Simulation summary

polar orthorhombic HfO2, v_O migration, q = +2 | RPA+ on r²SCAN's orbitals (remark: not checked against measurements) | migration energy for a single jump over the third-shortest distance (2.65 Å) 0.77 eV